Simulation summary

We ran HSE on MgCoO2 in P4/mmm (remark: not the ground state; doubtful) and found that its calculated E_gap is 1.25 eV.
When Ti4NiAg in P4/mmm (under biaxial strain of +1% in the (110) plane) is calculated with LDA, the calculated E_gap is 0.00 eV.